First-principles data

wurtzite Al0.67Sc0.33N containing 8.33 at.% lanthanum relative to total cations, (0001) film at -2% biaxial strain, one quasi-random Al28Sc16La4N48 cell by r2SCAN+rVV10 => mean Z*⊥(N), perpendicular to c -2.90 e, average cc component of the Born effective charge tensor of N -3.01 e
gas-phase dissociative electron attachment e⁻ + SnMe3(OH) → SnMe3 + OH⁻ by PBE0-D3(BJ)//ωB97X-D3(BJ) (remark: not checked against measurements) => thermodynamic energy threshold E_thr at 0 K 2.36 eV
gas-phase reaction LaCp3(AsH3) → LaCp3 + AsH3 by CCSD(T)//PBE0-D3(BJ) (remark: not checked against measurements) => BDE at 298 K 44.4 kJ mol⁻¹
clean C54-TiSi2(001), C atom (bonded to 3 H and N; one of 3 alike) of intact adsorbed NMe3, coverage 0.64 per nm² by RPBE ΔSCF on r2SCAN+rVV10 geometries (remark: not checked against measurements; the thin slab distorts; the surface is metastable, as it has a lower form) => core-level C 1s binding-energy shift (relative to C bonded to 3 H and N in gaseous NMe3, after adding the adsorbate-free surface's work function) -1.29 eV